MnSi2 (P4/mmm) by r2SCAN -> net magnetic moment 0.0 μB/atom
delta-LiV2O5 (Cmcm) by r2SCAN -> net magnetic moment 0.0 μB/atom
Ir2SrGe2 (I4/mmm) by LDA -> net magnetic moment 0.0 μB/atom
In3Te2 (R-3m) by r2SCAN+rVV10 -> net magnetic moment 0.0 μB/atom
In16AuTi47 (Cm) by r2SCAN (remark: the magnetic order is undecided) -> net magnetic moment 0.0 μB/atom
Mo3TlTe3 (P6_3/m) by r2SCAN+rVV10 -> net magnetic moment 0.0 μB/atom
W4SrO12 (Im-3m) by PBEsol -> net magnetic moment 0.0 μB/atom
ZnSc2S (Cmcm) by r2SCAN+rVV10 -> net magnetic moment 0.0 μB/atom
InBi2O6 (P321) by r2SCAN -> net magnetic moment 0.0 μB/atom
BaZnBO3F (P-6) by r2SCAN+rVV10 -> net magnetic moment 0.0 μB/atom
Sc6SbS4 (Cmcm) by r2SCAN+rVV10 -> net magnetic moment 0.0 μB/atom
Y3O4Cl (Cmcm) by r2SCAN -> net magnetic moment 0.0 μB/atom
double perovskite RuGdSr2O6 by r2SCAN -> net magnetic moment 0.0 μB/atom
Ba3H5I (R3m) by r2SCAN+rVV10 -> net magnetic moment 0.0 μB/atom
InAg3La12Ge4S28 (P3) by r2SCANh -> net magnetic moment 0.0 μB/atom
PtRu2Pu5 (I4/mcm) by r2SCAN -> net magnetic moment 3.4 μB/atom